Calculated properties

| crystal | functional | remark | free energy of adsorption with harmonic vibrational contributions at 200 °C and 10 Pa [eV] | free energy of adsorption with harmonic vibrational contributions at 300 °C and 10 Pa [eV] | free energy of adsorption with harmonic vibrational contributions at 400 °C and 10 Pa [eV] |
|---|---|---|---|---|---|
| MoBr3 adsorbed on the Mo(111) surface | r2SCAN+rVV10//rev-vdW-DF2 | the same calculation in rev-vdW-DF2 missed its lab check on binding energies; some starts fell apart, so it may be short-lived | -6.28 | -5.98 | -5.70 |
| MoOI adsorbed on Si-terminated tetragonal MoSi2(112) | optB88-vdW//rev-vdW-DF2 | the same calculation in rev-vdW-DF2 missed its lab check on binding energies | -4.28 | -3.97 | -3.67 |
| Al(CH3)Cl2 adsorbed on the Ru(0001) surface | RPBE//rev-vdW-DF2 | the same calculation in rev-vdW-DF2 missed its lab check on binding energies; a bond is so stretched that an adsorbate may be little more than its pieces; some starts fell apart, so it may be short-lived | 0.27 | 0.53 | 0.78 |